cubic spinel cadmium dichromium tetraoxide
functional: PBE+D3
remark: the highest of several
LO(Γ) frequency: 630 1/cm

potassium tantalum oxide (KTaO3) (Pm-3m, #221)
functional: DFT (LDA)
remark: the highest of several
LO(Γ) frequency: 816 1/cm